DFT results

Formula; Symmetry; Method; Result
CuV3(PO4)4; Pm; r2SCAN+U; calculated direct band gap 0.51 eV
Zr2AuB2; Cmmm; r2SCAN; density of states at the Fermi energy 0.48 per eV per atom